First-principles data

We ran DFT-HSE06 on tetragonal Hf2Zr8CuAu (I4/mmm, tetragonal) and found that its electronic DOS in a window of about ±0.4 eV centered on the Fermi energy is 0.876 states/eV per atom, its highest Γ-point phonon frequency of the simulation cell is 203.4 1/cm and its mixing energy relative to HfZr4Cu and HfZr4Au in the P4/mmm structure is 1.748 meV/atom.

When tetragonal Zn2InHgAl2 (P4mm, tetragonal) is calculated with DFT-PBEsol (remark: doubtful), the electronic DOS in a window of about ±0.4 eV centered on the Fermi energy is 0.321 states/eV per atom.

We ran vdW-DF3-opt2 on trigonal Al3N2P (P3m1, trigonal) and found that its electronic DOS in a window of about ±0.4 eV centered on the Fermi energy is 0.057 states/eV per atom.

We ran rMS-RPBEl on HfZn2Ga (F222) and found that its electronic DOS in a window of about ±0.4 eV centered on the Fermi energy is 0.638 states/eV per atom.

We ran DFT (LDA) on hexagonal Zr3C2S (P63/mmc, hexagonal) and found that its electronic DOS in a window of about ±0.4 eV centered on the Fermi energy is 0.219 states/eV per atom.

We ran AM05 on tetragonal CoNiCu4 (P4/mmm, tetragonal) and found that its electronic DOS in a window of about ±0.4 eV centered on the Fermi energy is 0.852 states/eV per atom, its spin polarization around the Fermi energy is -32.52 % and its largest on-site spin moment is 1.622 μ_B.

We ran BEEF-vdW on tetragonal Nb2CoIr (P4/mmm, tetragonal) and found that its electronic DOS in a window of about ±0.4 eV centered on the Fermi energy is 1.031 states/eV per atom, its highest Γ-point phonon frequency of the simulation cell is 258.6 1/cm and its mixing energy relative to NbIr and NbCo in the P4/mmm structure is 4.785 meV/atom.

When orthorhombic WTaNbAl9 (Fmm2, orthorhombic) is calculated with DFT-r2SCAN, the electronic DOS in a window of about ±0.4 eV centered on the Fermi energy is 0.303 states/eV per atom.

We ran BEEF-vdW on monoclinic CaLaPd2As2 (C2/m, monoclinic) and found that its electronic DOS in a window of about ±0.4 eV centered on the Fermi energy is 0.411 states/eV per atom.

When orthorhombic Fe2InB2 (Cmmm, orthorhombic) is calculated with mTASK, the electronic DOS in a window of about ±0.4 eV centered on the Fermi energy is 0.373 states/eV per atom and the largest on-site spin moment is 2.103 μ_B.

We ran vdW-DF2 on orthorhombic Mg2LaYSc2Pt4 (C222, orthorhombic) and found that its electronic DOS in a window of about ±0.4 eV centered on the Fermi energy is 0.788 states/eV per atom and its mixing energy relative to MgLaScPt2 and MgYScPt2 in the I-4m2 structure is 1.706 meV/atom.

We ran DFT (LDA) on In5GaP4Bi2 (P3m1) and found that its electronic DOS in a window of about ±0.4 eV centered on the Fermi energy is 0.152 states/eV per atom.

When Zr3Te2S2Se2 (Cm) is calculated with DFT-r2SCAN, the electronic DOS in a window of about ±0.4 eV centered on the Fermi energy is 0.191 states/eV per atom.

When monoclinic Pt10InSn (C2/m, monoclinic) is calculated with DFT-HSE06, the electronic DOS in a window of about ±0.4 eV centered on the Fermi energy is 0.612 states/eV per atom, the highest Γ-point phonon frequency of the simulation cell is 189.9 1/cm and the mixing energy relative to Pt5In and Pt5Sn in the C2/m structure is -2.854 meV/atom.

We ran SCAN on trigonal InB5P4As2 (P3m1, trigonal) and found that its electronic DOS in a window of about ±0.4 eV centered on the Fermi energy is 0.139 states/eV per atom.

When HfNb2Au9 (P-3m1) is calculated with rVV10 (remark: doubtful: a missing or small moment may come from starting with too little spin, or none), the electronic DOS in a window of about ±0.4 eV centered on the Fermi energy is 1.427 states/eV per atom.